DFT results

PBEsol run on Sn at the (21-31) twin boundary in hcp Ru, one solute atom per 0.93 nm² (remark: the same calculation in r2SCAN missed its lab check) finished: minimum segregation energy over all sites, relative to a substitutional site in bulk Ru (negative if bound) = -1.24 eV